First-principles data

Compound; Symmetry; System; Method; Result
Ca₂Co₃O₈ (010) surface; P-1; O termination above O and Ca; r²SCAN+U; "occupied surface-state energy relative to the VBM 0.14 eV; offset of the empty surface band minimum below the bulk CBM 0.20 eV; isotropic surface stress f (tensile positive) 0.9 N/m"
InSbS₄ (010) surface; Imma; half a plane of SbS₂ termination above S; r²SCAN; "occupied surface-state energy relative to the VBM 0.46 eV; isotropic surface stress f (tensile positive) 0.0 N/m"
BaRu2O6; P-31m; (10-11) surface, ending in 2 O over Ru; r²SCAN; "occupied surface-state energy relative to the VBM 0.36 eV; isotropic surface stress f (tensile positive) 0.1 N/m"
C₄H₃KN₂O₄ (010) surface; C2/c; O termination above C; r²SCAN+rVV10; "occupied surface-state energy relative to the VBM 0.30 eV; isotropic surface stress f (tensile positive) -0.3 N/m"